Calculated properties

Calculations on In2BiTe (R-3m) with r²SCAN+D4 yield an atomic volume of 30.0 Å^3/atom. With r²SCAN+D3(BJ), we obtain for ZrSeTe (P1, #1) an atomic volume of 28.4 Å^3/atom.